Simulation summary

BaCaLi2P2 [P-3m1]
functional: PBEsol
bulk modulus: 48 GPa

MoFe2InN [P4/mmm]
functional: PBEsol
bulk modulus: 221 GPa